{"compound": "HgVTeO6", "space_group": "C2/c", "method": "r2SCAN shifted to the HSE06 gap", "RI at 589 nm (23° from the c axis)": 2.00, "index of refraction at 589 nm along a principal axis tilted 30° from a": 2.17, "refractive index n_b at 589 nm": 2.25}